Calculated properties

HgZnSe2 [P3m1] | PET-OMAD-S (machine-learned potential) | lowest optical phonon at the zone centre (negative if imaginary) 31.41 cm⁻¹
BeTe (beryllium telluride) [F-43m] | GW (G₀W₀@PBE) | calculated band gap 2.75 eV; vs measured: band gap = 2.8 eV (zinc blende, 300 K, indirect, optical reflection)
cristobalite-type boron arsenate, at 9 GPa | PBE | mean electron mass 0.64 m_e
Cu2TlS2 [I4/mmm] | PET-OMAD-S (machine-learned potential) | bulk modulus 48 GPa